We ran r2SCAN on a Zn substitutional on Si (Zn_Si) in alpha-quartz SiO₂ and found that its net atomic charge of Zn from Bader analysis, defect charge state -2 is 1.38 e.

We ran r2SCAN on a Zn interstitial defect (Znᵢ) in wurtzite BeO (remark: the guest may have taken a host atom's site; may be far off, from a poor partition) and found that its net atomic charge of Zn from Bader analysis, defect charge state +2 is 1.29 e and its net atomic charge of Zn from Bader analysis, defect charge state +1 is 0.97 e.

When the added Zn atom (originally bonded to 5 F) carrying 2 hfac (the surface has 2 F fewer) on ZnF₂(110) slab with one more ZnF₂ unit (1.65 nm^2 surface supercell) is calculated with r2SCAN+rVV10, the Zn Bader charge is 1.47 e, the total Bader charge of the ligands is -1.41 e, the distance the Zn atom is displaced outwards is 0.28 Å, the shortest Zn–surface bond length is 2.02 Å and the number of unbroken bonds between the Zn atom and the surface is 2.

We ran r2SCAN+rVV10 on a top Zn atom (originally bonded to 4 F and 1 O) carrying 2 tfac (the surface has 2 F fewer; tfac = trifluoroacetylacetonate) on fluorinated wurtzite ZnO (101̄0) surface with an F coverage of 11.9 nm⁻² (1.34 nm^2 surface supercell) (remark: the surface is metastable, as it has a lower form) and found that its Zn Bader charge is 1.46 e, its total Bader charge of the ligands is -1.40 e, its distance the Zn atom is displaced outwards is 0.12 Å, its shortest Zn–surface bond length is 2.07 Å and its number of unbroken bonds between the Zn atom and the surface is 3.

We ran r2SCAN on interstitial Zn in bixbyite In2O3 [Ia-3] and found that its net atomic charge of Zn from Bader analysis, defect charge state +2 is 1.25 e.

When a Zn interstitial defect (Znᵢ) in tetragonal HfSiO₄ [I4₁/amd, no. 141] is calculated with r2SCAN (remark: this charge state isn't settled), the net atomic charge of Zn from Bader analysis, defect charge state -4 is 0.50 e.

We ran r2SCAN on a Zn substitutional on Zr (Zn_Zr) in orthorhombic HfZrO₄ [Cmmm, no. 65] and found that its net atomic charge of Zn from Bader analysis, defect charge state +3 is 1.35 e, its net atomic charge of Zn from Bader analysis, defect charge state +2 is 1.36 e and its net atomic charge of Zn from Bader analysis, defect charge state -2 is 1.41 e.

We ran r2SCAN on interstitial Zn in GaAl7N8 [Cm] (an ordered alloy) and found that its net atomic charge of Zn from Bader analysis, defect charge state +2 is 0.94 e, its net atomic charge of Zn from Bader analysis, defect charge state 0 is 0.15 e and its net atomic charge of Zn from Bader analysis, defect charge state -2 is 0.51 e.

We ran r2SCAN+rVV10 on a Zn interstitial defect (Znᵢ) in GaSb and found that its net atomic charge of Zn from Bader analysis, defect charge state +2 is 0.37 e and its net atomic charge of Zn from Bader analysis, defect charge state 0 is 0.01 e.

We ran r2SCAN+rVV10 on a Zn substitutional on Mo (Zn_Mo) in 2H-MoSe₂ and found that its net atomic charge of Zn from Bader analysis, defect charge state +1 is 0.77 e and its net atomic charge of Zn from Bader analysis, defect charge state -2 is 0.84 e.

We ran r2SCAN+rVV10 on Zn on W's site in 2H-WSe2 [P63/mmc] and found that its net atomic charge of Zn from Bader analysis, defect charge state +1 is 0.79 e.

We ran r2SCAN on a Zn interstitial defect (Znᵢ) in GaP (remark: the guest may have taken a host atom's site; this charge state isn't settled) and found that its net atomic charge of Zn from Bader analysis, defect charge state 0 is 0.61 e.

We ran r2SCAN+rVV10 on a top Zn atom (originally bonded to 4 Cl) carrying 1 NMe3 on (100) surface of δ-ZnCl₂ (1.82 nm^2 surface supercell) and found that its Zn Bader charge is 1.22 e, its total Bader charge of the ligands is 0.14 e, its distance the Zn atom is displaced outwards is 0.69 Å, its shortest Zn–surface bond length is 2.33 Å and its number of unbroken bonds between the Zn atom and the surface is 4.

When a Zn interstitial defect (Znᵢ) in B-Nb₂O₅ is calculated with r2SCAN, the net atomic charge of Zn from Bader analysis, defect charge state +2 is 1.38 e.

We ran r2SCAN on a Zn substitutional on Zr (Zn_Zr) in monoclinic ZrO₂ [P2₁/c, no. 14] and found that its net atomic charge of Zn from Bader analysis, defect charge state 0 is 1.41 e and its net atomic charge of Zn from Bader analysis, defect charge state -2 is 1.40 e.